Computed values

crystal & symmetry & system & method & ionization energy [eV] \\
\hline
HfZrO4 & I41/a & (110) surface, 7.1 Å film & GGA-PBE & 5.92 \\